## gas-phase ion-pair dissociation e⁻ + IrOI₂ → IrI₂⁺ + O⁻ + e⁻
PBE0-D3(BJ)//ωB97X-D3(BJ) results
remark: not checked against measurements; a ground state's spin is unsure
reaction threshold energy from thermochemistry at 0 K: 11.93 eV

## polar orthorhombic (Pca21) HfO2 with Mg on 6.25% of the cation sites and compensating vacancies on 3.12% of the O sites, (001) film at +2% biaxial strain, one quasi-random Hf30Mg2O62 cell, single domain, axis 1 the long one and 3 along the polarization as counted from fluorite
PBEsol results
remark: not checked against measurements
stiffness coefficient C11: 269 GPa
stiffness coefficient C22: 344 GPa
stiffness coefficient C33: 352 GPa
stiffness coefficient C23: 109 GPa
stiffness coefficient C13: 82 GPa
stiffness coefficient C12: 84 GPa

## isolated Ar⁰–Sc⁰ atom pair, lowest state found, classical two-body scattering using the repulsive portion of V(R), COM collision energy
scalar-relativistic ωB97M-V results
remark: not checked against measurements
transport cross-section σ_tr at E = 100 eV: 3.61 Å²
transport cross-section σ_tr at E = 300 eV: 2.01 Å²
transport cross-section σ_tr at E = 1000 eV: 0.940 Å²
transport cross-section σ_tr at E = 3000 eV: 0.413 Å²

## pseudomorphic Re on Pt(111)
r²SCAN+rVV10 results
in-plane biaxial strain relative to the film's own bulk hcp (0001) (positive = tensile): 0.9 %

## gas-phase ion-pair formation e⁻ + MoCp(NH2) → Mo(NH2)⁺ + Cp⁻ + e⁻
ωB97M-V//ωB97X-D3(BJ) results
remark: not checked against measurements
reaction threshold energy from thermochemistry at 0 K: 8.83 eV

## amorphous Ga2O3, H atom (of a hydroxyl; nearest O at 0.971 and 2.00 Å; its O has Ga at 1.94 Å (which has 5 O)) at interstitial H (charge -1; as a hydroxyl; nearest metals Ga at 2.6 Å, Ga at 2.6 Å, Ga at 2.8 Å, Ga at 2.9 Å and Ga at 3.1 Å)
r²SCAN results
remark: such values missed their lab check, which had only other elements; a learned potential made the glass; metals trap two of the electrons, and in HSE06 such forms are almost never as stable as charge +1; includes a lasting rearrangement of the glass
²H quadrupole coupling constant C_Q: 0.276 MHz
quadrupolar asymmetry: 0.05

## Ir(111), with a quarter layer of O in fcc hollows (2×2), Mg atom (bonded to 6 C, and to O and Ir of the surface) of intact adsorbed MgCp2, coverage 0.98 per nm²
RPBE ΔSCF on r²SCAN+rVV10 geometries results
remark: its lab check passed, but had no case like this; partly dissociated, with a bond stretched by over 18%; its calibration, in a metal, may not carry over
Mg 2p3/2 core-level binding energy relative to E_F (calibrated against one experimental peak): 50.68 eV

## the gas-phase dissociation Ti(SH) → Ti + SH
PBE0-D3(BJ)//ωB97X-D3(BJ) results
remark: not checked against measurements; a ground state's spin is unsure
BDE at 0 K: 3.50 eV